With r2SCAN+DMFT at 600 K with a fixed double counting, paramagnetic, with an assumed rate for phonons, we obtain for ScFe in Pm-3m (double counting: fixed, bands: r2scan, kelvin: 600) (remark: with mostly assumed scattering) an electrical resistivity at 600 K from dynamical mean-field theory of 34 μΩ·cm.
Calculations on Fe5Co24 in I-43m with r2SCAN+DMFT at 600 K with a fixed double counting, paramagnetic, with an assumed rate for phonons yield an electrical resistivity at 600 K from dynamical mean-field theory of 62 μΩ·cm and a DMFT thermopower in the paramagnetic state at 600 K of 2 μV K⁻¹.
Calculations on FeNiB<sub>2</sub> in Amm2 (double counting: fixed, bands: r2scan, kelvin: 600) with r2SCAN+DMFT at 600 K with a fixed double counting, paramagnetic, with an assumed rate for phonons yield an electrical resistivity at 600 K from dynamical mean-field theory of 120 μΩ·cm.
With r2SCAN+DMFT at 600 K, paramagnetic, with an assumed rate for phonons, we obtain for RuVO<sub>4</sub> in P2<sub>1</sub> (double counting: following, bands: r2scan, kelvin: 600) an electrical resistivity at 600 K from dynamical mean-field theory of 418 μΩ·cm.
Calculations on Y<sub>2</sub>MnCo<sub>3</sub> in R-3m (double counting: fixed, bands: r2scan, kelvin: 600) with r2SCAN+DMFT at 600 K with a fixed double counting, paramagnetic, with an assumed rate for phonons yield an electrical resistivity at 600 K from dynamical mean-field theory of 124 μΩ·cm and a DMFT thermopower in the paramagnetic state at 600 K of 0.0 μV K⁻¹.
With r2SCAN+DMFT at 600 K with a fixed double counting, paramagnetic, with an assumed rate for phonons, we obtain for CaDy<sub>3</sub>WMn<sub>3</sub>B<sub>16</sub> in Pm (double counting: fixed, bands: r2scan, kelvin: 600) (remark: with mostly assumed scattering) an electrical resistivity at 600 K from dynamical mean-field theory of 269 μΩ·cm.
With r2SCAN+DMFT at 600 K with a fixed double counting, paramagnetic, with an assumed rate for phonons, we obtain for ZnCo₇B₄ in Cmmm, #65 an electrical resistivity at 600 K from dynamical mean-field theory of 94 μΩ·cm.
With r2SCAN+DMFT at 600 K with a fixed double counting, paramagnetic, with an assumed rate for phonons, we obtain for CaMnB<sub>4</sub> in Cmmm an electrical resistivity at 600 K from dynamical mean-field theory of 371 μΩ·cm.
With r2SCAN+DMFT at 600 K with a fixed double counting, paramagnetic, with an assumed rate for phonons, we obtain for Fe<sub>5</sub>Ga in Cmmm an electrical resistivity at 600 K from dynamical mean-field theory of 115 μΩ·cm and a S (DMFT, 600 K) of 6 μV K⁻¹.
Calculations on VO in R-3 (double counting: following, bands: r2scan, kelvin: 600) with r2SCAN+DMFT at 600 K, paramagnetic, with an assumed rate for phonons yield an electrical resistivity at 600 K from dynamical mean-field theory of 293 μΩ·cm.
Calculations on Mn8FeGe7N16 in P-4 (double counting: fixed, bands: r2scan, kelvin: 600) with r2SCAN+DMFT at 600 K with a fixed double counting, paramagnetic, with an assumed rate for phonons yield an electrical resistivity at 600 K from dynamical mean-field theory of 9321 μΩ·cm and a DMFT thermopower in the paramagnetic state at 600 K of -4 μV K⁻¹.
With r2SCAN+DMFT at 600 K with a fixed double counting, paramagnetic, with an assumed rate for phonons, we obtain for CsFe<sub>3</sub>Te<sub>3</sub> in P-3 (double counting: fixed, bands: r2scan, kelvin: 600) an electrical resistivity at 600 K from dynamical mean-field theory of 641 μΩ·cm and a DMFT thermopower in the paramagnetic state at 600 K of -10 μV K⁻¹.
Calculations on Heusler Co<sub>2</sub>HfSn in Fm-3m (double counting: fixed, bands: r2scan, kelvin: 600) with r2SCAN+DMFT at 600 K with a fixed double counting, paramagnetic, with an assumed rate for phonons yield an electrical resistivity at 600 K from dynamical mean-field theory of 143 μΩ·cm.
Calculations on Mg<sub>2</sub>MnTi<sub>3</sub>O<sub>8</sub> in P2<sub>1</sub>3 (double counting: following, bands: pbesol, kelvin: 600) with PBEsol+DMFT at 600 K, paramagnetic, with an assumed rate for phonons yield an electrical resistivity at 600 K from dynamical mean-field theory of 825 μΩ·cm and a S (DMFT, 600 K) of -39 μV K⁻¹.
With r2SCAN+DMFT at 600 K with a fixed double counting, paramagnetic, with an assumed rate for phonons, we obtain for MnFe in Pm-3m (double counting: fixed, bands: r2scan, kelvin: 600) an electrical resistivity at 600 K from dynamical mean-field theory of 92 μΩ·cm and a DMFT thermopower in the paramagnetic state at 600 K of 1 μV K⁻¹.
With r2SCAN+DMFT at 600 K with a fixed double counting, paramagnetic, with an assumed rate for phonons, we obtain for cubic antiperovskite Mn<sub>3</sub>CuN (double counting: fixed, bands: r2scan, kelvin: 600) an electrical resistivity at 600 K from dynamical mean-field theory of 222 μΩ·cm and a DMFT thermopower in the paramagnetic state at 600 K of -1 μV K⁻¹.